Computed values

the aqueous conversion of [Ce(HO2)3(H2O)4]⁺ (roughly bicapped square antiprismatic, singlet, ligand bound by 3 O and 3 OH, protonated at coordinated O ×3) to [Ce(HO2)3(H2O)3]⁺ (tricapped trigonal prismatic, singlet, ligand bound by 3 O and 3 OH, protonated at coordinated O ×3) (balanced by liquid water; ligand, in any protonation state: peroxide) was studied in PBE0-D3(BJ)/SMD//B3LYP-D4 with no outer waters (remark: not checked against measurements), where its standard Gibbs energy change at 25 °C equals -5.1 kJ/mol.

the aqueous conversion of [Sb(C2H3O2)(OH)2(H2O)] (seesaw, singlet, ligand bound by 1 carboxyl O) to [Sb(C2H4O2)(OH)3] (seesaw, singlet, ligand bound by 1 carboxyl O, protonated at carboxyl O) (balanced by liquid water; ligand, in any protonation state: acetate) was studied in r²SCAN-D4/SMD//B3LYP-D4 with no outer waters (remark: not checked against measurements), where its standard Gibbs energy change at 25 °C equals 2.6 kJ/mol.

Within r²SCAN-D4/SMD//B3LYP-D4 with no outer waters, the aqueous conversion of [Ce(C6H4O2)(H2O)7]⁺ (tricapped trigonal prismatic, doublet, ligand bound by 2 phenolic O) to [Ce(C6H4O2)(H2O)7]⁺ (dodecahedral, doublet, ligand bound by 1 phenolic O) (ligand, in any protonation state: catecholate) (remark: not checked against measurements; Ce's f orbital was held fixed, which can move it by several kJ/mol) is found to have a standard Gibbs energy change at 25 °C of 13.0 kJ/mol.

Within PBE0-D3(BJ)/SMD//B3LYP-D4 with no outer waters, the aqueous conversion of [In(NH3)2(OH)(H2O)3]²⁺ (distorted octahedral, singlet) to [In(NH3)2(OH)(H2O)2]²⁺ (trigonal bipyramidal, singlet) (balanced by liquid water) (remark: not checked against measurements) is found to have a standard Gibbs energy change at 25 °C of 4.9 kJ/mol.

the aqueous conversion of [CoF4(H2O)2]⁻ (octahedral, singlet) to [CoF4(H2O)2]⁻ (octahedral, quintet) was studied in PBE0-D3(BJ)/SMD//B3LYP-D4 with no outer waters (remark: not checked against measurements), where its standard Gibbs energy change at 25 °C equals -55.0 kJ/mol.

Within r²SCAN-D4/SMD//B3LYP-D4 with no outer waters, the aqueous conversion of [CrO2(O2)(H2O)] (roughly trigonal bipyramidal, singlet, ligand bound by 2 O) to [CrO2(O2)(H2O)2] (trigonal prismatic, singlet, ligand bound by 2 O) (balanced by liquid water; ligand, in any protonation state: peroxide) (remark: not checked against measurements) is found to have a standard Gibbs energy change at 25 °C of 16.6 kJ/mol.

Within r²SCAN-D4/SMD//B3LYP-D4 with no outer waters, the aqueous conversion of [HfF3(OH)2(H2O)]⁻ (octahedral, singlet) to [HfF3(OH)2(H2O)2]⁻ (pentagonal bipyramidal, singlet) (stoichiometry completed with H₂O(l)) (remark: not checked against measurements) is found to have a standard Gibbs energy change at 25 °C of 27.0 kJ/mol.

the aqueous conversion of [Co(C2O4)(OH)(H2O)3]⁻ (octahedral, quartet, ligand bound by 2 carboxyl O) to [Co(C2O4)(OH)(H2O)]⁻ (tetrahedral, quartet, ligand bound by 2 carboxyl O) (balanced by liquid water; ligand, in any protonation state: oxalate) was studied in PBE0-D3(BJ)/SMD//B3LYP-D4 with no outer waters (remark: not checked against measurements), where its standard Gibbs energy change at 25 °C equals -0.4 kJ/mol.

the aqueous conversion of [VF(H2O)5]²⁺ (octahedral, triplet) to [VF(H2O)6]²⁺ (capped trigonal prismatic, triplet) (stoichiometry completed with H₂O(l)) was studied in r²SCAN-D4/SMD//B3LYP-D4 with no outer waters (remark: not checked against measurements), where its standard Gibbs energy change at 25 °C equals 29.4 kJ/mol.

Within ωB97M-V/SMD//B3LYP-D4 with 12 explicit outer waters and a learned potential's vibrations, the aqueous conversion of [Zn(C4H4O6)(OH)(H2O)4]⁻ (octahedral, singlet, ligand bound by 1 carboxyl O, protonated at alcohol O ×2) to [Zn(C4H4O6)(OH)(H2O)]⁻ (square pyramidal, singlet, ligand bound by 1 alcohol OH and 2 carboxyl O, protonated at alcohol O and coordinated alcohol O) (balanced by liquid water; ligand, in any protonation state: L-tartrate) (remark: not checked against measurements; unsure by about 10 kJ/mol) is found to have a standard Gibbs energy change at 25 °C of 0.0 kJ/mol.

the aqueous conversion of [Co(OH)(H2O)5]²⁺ (octahedral, singlet) to [Co(OH)(H2O)5]²⁺ (octahedral, quintet) was studied in LC-ωPBE-D3(BJ)/SMD//B3LYP-D4 with no outer waters (remark: not checked against measurements), where its standard Gibbs energy change at 25 °C equals 0.5 kJ/mol.

the aqueous-phase transformation of the distorted octahedral complex [WO₂Cl(OH)(H₂O)₂] into the trigonal bipyramidal complex [WO₂Cl(OH)(H₂O)] (both singlets) (stoichiometry completed with H₂O(l)) was studied in PBE0-D3(BJ)/SMD//B3LYP-D4 with no outer waters (remark: not checked against measurements), where its standard Gibbs energy change at 25 °C equals 13.7 kJ/mol.